Compound	Symmetry	System	Functional	Remark	Result
SiCl3 adsorbed on W(110)	-	-	rev-vdW-DF2	some starts fell apart, so it may be short-lived	net Bader charge on the adsorbate -0.58 e; work function change on adsorption (one adsorbate per 1.14 nm²) 0.06 eV; highest harmonic wavenumber of the adsorbate 512 cm-1
Y-doped tetragonal (P42/nmc) Hf$_{0.5}$Zr$_{0.5}$O$_{2}$ with Y on 12.5% of cation sites and compensating vacancies on 3.12% of O sites	-	fully relaxed Hf$_{14}$Zr$_{14}$Y$_{4}$O$_{62}$ supercell, one special quasi-random structure	r2SCAN+rVV10	not checked against measurements	Hill bulk modulus 192 GPa; Hill shear modulus 70 GPa
the aqueous oxidation of the Si-Si bond of SiH2(SiH3)-SiH3 (a cluster model of silicon) by HO2⁻	-	3 further explicit waters, etchant at 1 mol/L, multistep oxidation	r2SCAN-D4/SMD//B3LYP-D4	this method missed its lab check; the change with temperature is unreliable	log10 of the Eyring rate per bond in s⁻¹ (80 °C, 1 mol/L of etchant) 7.4
Y-doped tetragonal (P42/nmc) HfO$_{2}$ with Y on 6.25% of cation sites and compensating vacancies on 1.56% of O sites	-	lattice-matched to the polar phase's (111) plane under -2% biaxial strain, own minimum-energy orientation, cation disorder from a single Hf$_{30}$Y$_{2}$O$_{63}$ SQS	r2SCAN+rVV10	not checked against measurements; the tetragonal cell is distorted, and is tetragonal only on average	shortest edge of the pseudocubic cell 5.066 Å; middle edge of the pseudocubic cell 5.084 Å; longest edge of the pseudocubic cell 5.204 Å
clean Ru(0001) surface	-	reaction CH3O3S* → CH3* + O3S* at a full inhibitor layer of methanesulfonic acid (bound by MeSO3H → CH3SO3* + ½ H2; 5.7 per nm²), A = 1.57 nm² per cell	r2SCAN+rVV10	this method missed its lab check on layers' densities and losses; a product that is written as adsorbed lies loose; the products may lie far above their lowest places	reaction energy (to the adsorbed products) 1.17 eV
SF$_{6}$(ads) on clean Mo(110)	-	coverage 0.89 per nm², reacted: split into S (on Mo) and 6 × F (on Mo), 6 S-F bonds opened	vdW-DF2	the same calculation in r2SCAN+rVV10 missed its lab check; other products may be lower	reactive adsorption energy from the gas (negative if exothermic) -16.58 eV
amorphous phase of Ta$_{2}$O$_{5}$	-	reaction Ta-O + HF → Ta-F + H-O of one molecule with one Ta-O bond, one representative site, d(Ta–O) = 1.84 Å, ∠Ta–O–Ta = 145°, attacked Ta bound to 6 O, leaving O to 2 Ta	r2SCAN+rVV10	this method missed its lab check on reaction energies; a learned potential made the glass; other bonds change too; the search is unsure in glasses with a metal; the attacked bond doesn't fully break	reaction energy (from the free gas and the empty glass, negative if favourable) -0.07 eV
adjacent top–bottom S vacancy pair in free-standing monolayer 1T-HfS$_{2}$	-	-	r2SCAN+rVV10	a further charge may be stable	most stable charge with Fermi level in mid gap 2 e
corundum (aluminum(III) oxide)	-	complex formed by a N dopant on an O site and a C dopant on an Al site, charge 0, C1 symmetry, local vibrational mode: the 2nd highest of 3	HSE06 at r2SCAN's lattice	its lab check passed, but had no case like this	harmonic wavenumber 1197 cm-1
diffusion of the Si vacancy along the (103)[010] symmetric tilt grain boundary in C11b WSi2	-	-	PBEsol	not checked against measurements	migration barrier (along [010]) 1.09 eV; migration barrier (along [-301]) 1.59 eV; migration barrier in the easiest direction minus the bulk's 0.42 eV; migration barrier in the easiest direction minus the bulk's, plus the segregation energy -1.13 eV
c-elemental silicon	-	complex formed by a single vacancy and substitutional Se, charge +1, spin 1/2, about Cs symmetry, nucleus: Si with 3 Si at 2.36 to 2.48 Å, 3.68 Å from the atom with the most spin, mean of 2 alike	DD-PBE0 on HSE06 geometries	the isotropic part lacks core polarization	isotropic ²⁹Si hyperfine coupling a -37.2 MHz; axial ²⁹Si hyperfine coupling b (A∥ = a + 2b) -2.47 MHz
NH$_{2}$(ads) → NH(ads) + H(ads) on tetragonal MoSi$_{2}$(112) (Si termination, Si precoverage 16.9 nm⁻²)	-	in-plane cell area 1.24 nm²	harmonic transition-state theory on rev-vdW-DF2	this method missed its lab check on clean surfaces' barriers; the surface itself rearranges; the layer rearranges into a lower form than its reference; the layer has a lower arrangement that the search missed; may be too fast, as any rise to the separated fragments isn't counted	log10 of the backward rate constant in s⁻¹ (300 °C, per site at unit coverages) -4.4
InGaZnO$_{4}$ (amorphous, quench rate = 270 K/ps)	-	O atom (of a hydroxyl; neighbours Zn at 1.86 Å (which has 3 O), Zn at 1.96 Å (5 O); H at 0.983 Å; 0.98 Å from the defect) at interstitial H (charge +1; as a hydroxyl; nearest metals Zn at 2.3 Å, Zn at 2.4 Å, Ga at 2.5 Å, Ga at 2.8 Å and In at 3.2 Å), 1 eV broadening, energies calibrated against the measured ZnO peak	r2SCAN with half a core hole	not checked against measurements; a learned potential made the glass	peak cross-section of the O K-edge absorption (1st of 4 peaks) 1.24 Mb; peak cross-section of the O K-edge absorption (2nd of 4 peaks) 0.98 Mb; peak cross-section of the O K-edge absorption (3rd of 4 peaks) 0.91 Mb; peak cross-section of the O K-edge absorption (4th of 4 peaks) 0.59 Mb
gaseous SnH(OMe)3	-	name: hydridotrimethoxotin	ωB97X-D3(BJ)	-	zero-point energy 3.604 eV
orthorhombic ordered Hf$_{0.5}$Zr$_{0.5}$O$_{2}$	Cmmm, No. 65	Cr at an interstitial site	HSE06	a lower state may be missing; this method missed its lab check on levels	emission width at 300 K (hole capture at charge +2) 0.69 eV
intermediate in the aqueous cleavage of the Si-O bond of Si(OSi(OH)3)(OH)2-OSi(OH)3 (a cluster model of SiO2) by F⁻	-	3 further explicit waters, etchant at 1 mol/L, associative path; at this point: adduct	B3LYP-D4/C-PCM	-	Si-O distance (bond to the leaving group) 1.732 Å; Si-F distance (new bond) 1.739 Å; angle between the new bond and the bond to the leaving group 178 degrees
alpha-quartz SiO2	P3221	Sn on Si's site next to interstitial H, charge +1, atom: Sn with 4 O at 1.89 to 2.09 Å, part of the defect	HSE06 ΔSCF on r2SCAN geometries	such values missed their lab check, which had only other elements	core-level Sn 3d binding-energy shift (relative to Sn on Si's site at charge 0) 1.66 eV
H_i defect in amorphous In-Zn oxide, cation ratio In:Zn = 1:1	-	independent structural model 5 with 162 atoms	HSE06 + transition-state theory with r2SCAN prefactors	a learned potential made the glass; the activation energy is too high, to judge by measurements	activation energy of the defect's diffusivity (charge +1, 100 to 400 °C) 1.35 eV; log10 of the diffusivity's Arrhenius prefactor in cm²/s (charge +1, 100 to 400 °C) -0.7
Sb-doped Si (Fd-3m, 2.3×10²⁰ cm⁻³, 0.463 at.% substitutional Sb)	-	neutral dopants in a periodic supercell, undoped r2SCAN lattice parameters, without SOC	TASK on r2SCAN geometries	the same calculation in HSE06 missed its lab check	Fermi level above the valence band edge 1.132 eV; optical effective mass of the electrons 0.303 m_e; unscreened plasma energy 1.02 eV
bare Au(111) surface	-	ordered monolayer of the phosphonic acid C18H39O3P (R-PO(OH)2 → RPO3H* + ½ H2, R = octadecyl), coverage 4.58 molecules nm⁻², 1 per surface cell	r2SCAN+rVV10 on rev-vdW-DF2 geometries	this kind of calculation missed its lab check; such changes were mostly too negative; without the herringbone reconstruction	change in work function on coating -0.99 eV
bare C54-TiSi2(001)	-	reaction C4H10O3P* → C4H10O2P* + O* at a full inhibitor layer of butylphosphonic acid (bound by BuPO3H2 → PC4H10O3* + H*; 3.8 per nm²), 1.57 nm² cell	r2SCAN+rVV10	the slab has a lower form	Bader charge of the reacting Ti atom at the transition state 1.44 e; Bader charge of the reacting P atom at the transition state 2.97 e; Bader charge of the reacting O atom at the transition state -1.55 e
the reaction Co(acac)3* → Co(acac)2* + acac* on Al/Co-terminated CoAl(110)	-	acac: acetylacetonate	harmonic transition-state theory on RPBE//rev-vdW-DF2	DFT didn't follow the whole path; the reactant is unbound in this method, so this means little	log10 of the forward rate constant in s⁻¹ (200 °C) 13.0; log10 of the forward rate constant in s⁻¹ (300 °C) 13.1; log10 of the forward rate constant in s⁻¹ (400 °C) 13.1
a Si vacancy near the interface of SiO2 on Si(110)	-	6.7 Å into the Si from interface 1, at a site bonded to 4 Si	HSE06	one site in one model	net spin moment (charge state -2) 0.00 μB; shortest distance across the vacancy, Si-Si (charge state -2) 2.62 Å
extra hydrogen atom in an interstitial position near the boundary between Al$_{2}$O$_{3}$ (amorphous) and In$_{2}$O$_{3}$(001) (bixbyite)	-	7.3 Å into the bixbyite In2O3 from interface 1, bonded to 1 O at charge +1, bonded to 2 In at charge -1, Fermi level at the VBM of bixbyite In2O3, against H2 molecules	HISS	one site in one model; not checked against measurements	formation energy (charge 0) 2.67 eV; formation energy (charge -1) 5.48 eV
β-Si$_{3}$N$_{4}$(0001) (NH$_{2}$: 6.0 nm⁻², NH: 6.0 nm⁻²)	-	band of the rock of NH2 bonded to Si (mixed with the bend of NH bonded to two Si; 7 modes per cell) at the reacting site before the step N-MoF5* + NH3 → N-MoF4(NH2)* + HF (earlier: MoF6 binds at N-H and loses F as HF; one surface proton had also moved), in-plane cell area of 1.5 nm²	rev-vdW-DF2	such values missed their lab check in r2SCAN+rVV10; less sure, as it couples to atoms that were held	harmonic wavenumber (intensity-weighted mean) 824 cm-1
rock-salt magnesium monoxide	-	complex formed by a Mg vacancy and a Na dopant on a Mg site, most stable geometry for each charge state	DD-r2SCAN	the supercell may bias an open shell's anisotropy; not checked against measurements	slope of the formation energy with tensile biaxial strain in the (001) plane (charge +1, Fermi level at the valence band top, minimum over orientations) -147 meV/%; slope of the formation energy with tensile biaxial strain in the (001) plane (charge +1, Fermi level at the valence band top, maximum over orientations) -124 meV/%; slope of the formation energy with tensile strain under uniaxial stress along [110] (charge +1, Fermi level at the valence band top, minimum over orientations) -69 meV/%; slope of the formation energy with tensile strain under uniaxial stress along [110] (charge +1, Fermi level at the valence band top, maximum over orientations) -50 meV/%
4:1:1 amorphous In-Ga-Zn oxide (In:Ga:Zn atomic ratio)	-	-	r2SCAN	a learned potential made the glass; not checked against measurements	mean electron effective mass 0.211 m_e
isolated As adatom on the bare InAs(110) surface	-	-	PBEsol	the same calculation in r2SCAN+rVV10 missed its lab check on barriers; probably depends on the cell's size	hopping diffusion barrier in the easiest direction 0.312 eV
(0001) surface of rhenium carrying 8.6 F per nm² on the terrace	-	etch step *ReO3 + *F → ReO3F(g) (the Re is an adatom, and takes F from the terrace), surface area of 1.05 nm² per cell	r2SCAN+rVV10	other bonds change too	zero-point correction to the activation barrier -0.03 eV; zero-point correction to the reaction energy (to the separated products) -0.01 eV
polar orthorhombic hafnium(IV) oxide	Pca2$_{1}$, No. 29	O vacancy, -1 charge state, spin-1/2, at the O site with 4 Hf neighbors at an average distance of 2.18 Å, near-C1 symmetry	DD-PBE0 on HSE06 geometries	the electron may be partly the host's own	net spin on all the Hf atoms 0.70 electrons; net spin on all the O atoms 0.30 electrons
amorphous oxide with a metal composition of In:Ga:Zn = 1:3:6	-	O atom (bonded to 1 Ga and 3 Zn at 1.85 to 2.13 Å), quenched structure 4, no defects	r2SCAN	such values missed their lab check; a learned potential made the glass	quadrupole coupling C_Q of ¹⁷O 1.86 MHz; field-gradient asymmetry η 0.77
fcc Cu(110) slab with one N adsorbate atom per surface supercell	-	surface area per cell: 108 Å²	LAK + Boltzmann transport	the same calculation in r2SCAN missed its lab check	diffuseness 1 - p of electron scattering (share of drift momentum lost, 0 if specular) 0.518; added resistivity times thickness per surface of a thick film (averaged over current directions) 6.83 μΩ cm nm; added resistivity times thickness per surface of a thick film (current along [1-10]) 6.13 μΩ cm nm; added resistivity times thickness per surface of a thick film (current along [001]) 7.53 μΩ cm nm; diffuse-scattering cross-section per defect 44.2 Å²; rise in resistivity times thickness over the clean surface's, scaled to one defect per nm² 5.83 μΩ cm nm